Computed values

When Ti (P6/mmm) (+2.4% strain along the [1-100] axis, no transverse cell relaxation) is calculated with PET-MAD-S 1.6 (machine-learned potential), the strain energy is 5.421 meV atom⁻¹ and the σ_uniaxial (tensile > 0) is 4.146 GPa. When ordered Sn0.5Ge2.5N4 (F-43m) (under biaxial strain of +0.8% in the (001) plane) is calculated with r2SCAN+SOC, the strain energy is 1.434 meV atom⁻¹ and the average in-plane stress (σxx + σyy)/2 (tensile > 0) is 2.713 GPa. When Hf2TiS6 (P-3m1) (under biaxial strain of +1% in the (0001) plane) is calculated with rVV10, the strain energy is 2.128 meV atom⁻¹ and the average in-plane stress (σxx + σyy)/2 (tensile > 0) is 1.545 GPa. When MgZn2In2O6 (R3m) (under biaxial strain of -1% in the (11-20) plane) is calculated with r²SCAN, the strain energy is 1.430 meV atom⁻¹ and the average in-plane stress (σxx + σyy)/2 (tensile > 0) is -1.788 GPa. When hexagonal La2O3 (under biaxial strain of +1.6% in the (10-10) plane) is calculated with r²SCAN, the strain energy is 2.757 meV atom⁻¹ and the average in-plane stress (σxx + σyy)/2 (tensile > 0) is 1.764 GPa. We ran r²SCAN on AlBN2 (Pmn21) (+3% biaxial strain in the (100) plane, other dimensions held) and found that its strain energy is 29.75 meV atom⁻¹ and its average in-plane stress (σxx + σyy)/2 (tensile > 0) is 19.19 GPa. When 3R-AgInO2 (under uniaxial strain of +2% in the [11-20] direction) is calculated with SOGGA, the strain energy is 2.174 meV atom⁻¹ and the σ_uniaxial (tensile > 0) is 2.476 GPa. We ran SevenNet-l3i5 (machine-learned potential) on Sn3InO (Pm-3m) (+2% biaxial strain in the (001) plane, other dimensions held) and found that its strain energy is 3.643 meV atom⁻¹ and its average in-plane stress (σxx + σyy)/2 (tensile > 0) is 1.175 GPa. When SrCu2O2 (I4_1/amd) (under uniaxial strain of -1% in the [001] direction) is calculated with GGA-PBEsol, the strain energy is 0.644 meV atom⁻¹ and the σ_uniaxial (tensile > 0) is -1.436 GPa. When Cs3F2Br (P-3m1) (under biaxial strain of -3% in the (10-10) plane) is calculated with PBEsol+D3, the strain energy is 5.410 meV atom⁻¹ and the average in-plane stress (σxx + σyy)/2 (tensile > 0) is -0.952 GPa. We ran MACE-MPA-0+D3(BJ) (machine-learned potential) on BaS2 (Immm) (under biaxial strain of +3.6% in the (010) plane) and found that its strain energy is 12.94 meV atom⁻¹ and its average in-plane stress (σxx + σyy)/2 (tensile > 0) is 1.830 GPa. When Cu2CdSnSe3Te (Cm) (under biaxial strain of -1.5% in the (010) plane) is calculated with optB88-vdW, the strain energy is 3.238 meV atom⁻¹ and the average in-plane stress (σxx + σyy)/2 (tensile > 0) is -1.236 GPa. We ran MACE-MPA-0 (machine-learned potential) on CaMgSeS (Amm2) (under uniaxial strain of -2.4% in the [010] direction) and found that its strain energy is 2.769 meV atom⁻¹ and its σ_uniaxial (tensile > 0) is -1.529 GPa. When GaNbO4 (C2/m) (under biaxial strain of -1.5% in the (001) plane) is calculated with r2SCAN+D3(BJ)-ATM, the strain energy is 6.548 meV atom⁻¹ and the average in-plane stress (σxx + σyy)/2 (tensile > 0) is -5.749 GPa. When ordered Ge0.25Si0.75 (P-4m2) (applied [100]–[001] shear of +1.5%) is calculated with r²SCAN, the strain energy is 1.144 meV atom⁻¹ and the shear stress component is 1.192 GPa. We ran GGA-PBEsol on ordered Cd0.6Zn0.4S0.8Se0.2 (R3m) (-1.5% strain along the [11-20] axis, no transverse cell relaxation) and found that its strain energy is 1.531 meV atom⁻¹ and its σ_uniaxial (tensile > 0) is -1.429 GPa.